intermetallic TmRe2 (P6_3/mmc), V_Re (q = 0) defect, 6h position, fractional coordinates 0.83, 0.66, 0.25, under rhenium-rich conditions
functional: r2SCAN meta-GGA
E_form: 3.3 eV

intermetallic Ba4MgAu (P-1), V_Mg (q = 0) defect, Mg-rich
functional: r2SCAN meta-GGA
E_form: 0.4 eV

WC-type niobium nitride, V_Nb (q = 0) defect, Nb-rich
functional: r2SCAN meta-GGA
E_form: 3.7 eV

calcium nickel nitride Ca2NiN2 (I4/mmm), V_N (q = 0) defect, N-rich
functional: r2SCAN meta-GGA
E_form: 2.7 eV